{"formula": "CaCu6Si2", "sg": "P4/mmm", "xc": "PET-OMAD-S (machine-learned potential)", "bulk modulus [GPa]": 112}